formula; space group; system; functional; remark; ΔE_f [eV]
ordered GaTe0.25Se0.25S0.5; -; neutral S vacancy defect (site 1 of 2) in a sheet, 32-atom cell, from the pure elements; MACE-MPA-0 (machine-learned potential); -; 2.70
ordered Al0.5Ga0.5As; Cm, #8; neutral As vacancy defect (site 4 of 4), 36-atom cell, from the pure elements; LDA; -; 3.59
NbMoTe4; P-6m2, #187; neutral H at an interstitial site, 24-atom cell, from the pure elements; optB88-vdW; doubtful: it includes the strain energy of another functional's geometry; -0.78
Li2ZrTeO6; R3, #146; neutral Zr vacancy defect, 40-atom cell, from the pure elements; GGA-PBE; -; 15.61
ordered AlAs0.5P0.5; P-4m2, #115; neutral As vacancy defect, 32-atom cell, from the pure elements; MACE-MPA-0 (machine-learned potential); -; 3.29
rutile GeO2; P42/mnm, #136; neutral Ge vacancy defect, 24-atom cell, Ge-rich; GGA-PBEsol; -; 11.61
CuPt-ordered In0.5Ga0.5As; R3m, #160; neutral antisite In on the Ga sublattice, 28-atom cell, from the pure elements; LDA; doubtful: it includes the strain energy of another functional's geometry; -0.01
In3AsSb2; P-3m1, #164; neutral In self-interstitial, 24-atom cell, from the pure elements; PET-OMAD-S (machine-learned potential); -; 0.75
ordered W0.5Mo0.5; P4/mmm, #123; neutral antisite Mo on the W sublattice, under +0.75% of biaxial strain in the (001) plane, 32-atom cell, W-rich; PET-OMAD-S (machine-learned potential); -; 0.01
ordered Ga0.6Al0.4P0.8As0.2; Cm, #8; neutral antisite Ga on the P sublattice (site 3 of 4), 30-atom cell, from the pure elements; GGA-PBE; doubtful: it includes the strain energy of another functional's geometry; 3.57
SrSe2; I4/mcm; neutral Se vacancy, 24-atom cell, Se-rich; SCAN; doubtful: it includes the strain energy of another functional's geometry; 0.96
TaNbCN; R3m, #160; neutral antisite Ta on the Nb sublattice, 28-atom cell, from the pure elements; GGA-PBE; -; 0.11
HfMoAs2; Imm2, #44; neutral antisite Mo on the As sublattice (next to 2 Hf and 4 Mo), 36-atom cell, from the pure elements; r²SCAN; doubtful: it includes the strain energy of another functional's geometry; 3.22
ordered Hf0.5Zr0.25Ti0.25O2; I-42m, #121; neutral O self-interstitial, 24-atom cell, from the pure elements; MACE-MPA-0+D3(BJ) (machine-learned potential); -; 1.84
SnGe3Si8; P3m1, #156; neutral Ge vacancy defect (site 2 of 3), 36-atom cell, from the pure elements; rSCAN; doubtful: it includes the strain energy of another functional's geometry; 3.71
HfSnGe2O8; C2; neutral H interstitial, 24-atom cell, from the pure elements; GGA-PBE; doubtful: it includes the strain energy of another functional's geometry; 1.74
Sn2Si4C5Ge; P3m1, #156; neutral Si vacancy defect (site 1 of 4), 36-atom cell, from the pure elements; GGA-PBEsol; -; -1.07
Hf2Zr2CN3; P-6m2, #187; neutral N vacancy defect (next to 6 Hf), 32-atom cell, from the pure elements; GGA-PBEsol; -; 4.35
Mg2ZnO3; C2/m, #12; neutral O vacancy defect (next to 6 Mg), under -1% of biaxial strain in the (11-20) plane ({110} on the underlying cubic axes), 24-atom cell, from the pure elements; GGA-PBEsol; -; 6.85
rock-salt ZnO; Fm-3m; neutral O vacancy, 32-atom cell, Zn-rich; GGA-PBEsol; doubtful; 1.40
Ge5Si; P3m1, #156; neutral Si self-interstitial, 24-atom cell, Si-rich; PET-OMAD-S (machine-learned potential); -; 3.11
ordered In0.75Ga0.25Se0.75S0.25; P3m1, #156; neutral antisite In on the Ga sublattice, 32-atom cell, from the pure elements; PET-OMat-S+D3(BJ) (machine-learned potential); -; 0.04
WIrO4; Cmmm, #65; neutral O vacancy defect (next to 2 Ir and 1 W), 24-atom cell, from the pure elements; GGA-PBEsol; -; 4.00
PbCd2SeTe2; Cm, #8; neutral Te vacancy defect (site 4 of 4), 36-atom cell, from the pure elements; GGA-PBEsol; -; 1.93
W2C; P-31m, #162; neutral W self-interstitial, 27-atom cell, C-rich; GGA-PBE; doubtful: it includes the strain energy of another functional's geometry; 6.97
La2SbBi; R-3m; neutral La vacancy, 28-atom cell, from the pure elements; LDA; doubtful: it includes the strain energy of another functional's geometry; 5.48
PdAu; R-3m, #166; neutral Pd vacancy defect, 32-atom cell, Au-rich; MACE-MPA-0 (machine-learned potential); -; 0.98
ordered Sn0.5Ge0.5; P3m1, #156; neutral Ge vacancy defect (site 2 of 3), 24-atom cell, Ge-rich; PET-OMat-S (machine-learned potential); -; 0.49
LaYAl2O6; R32, #155; neutral La vacancy defect, 40-atom cell, from the pure elements; GGA-PBEsol; doubtful: it includes the strain energy of another functional's geometry; 13.41
ordered Ta0.375Nb0.625N; Pm, #6; neutral N vacancy defect (site 2 of 4), 32-atom cell, from the pure elements; GGA-PBEsol; -; 3.06
ordered Sn0.5Si0.5C; P3m1, #156; neutral C vacancy defect (site 1 of 6), 36-atom cell, from the pure elements; GGA-PBEsol; -; 1.22
HfZrCN; P3m1; neutral H interstitial, 36-atom cell, from the pure elements; vdW-DF-cx; doubtful: it includes the strain energy of another functional's geometry; 0.45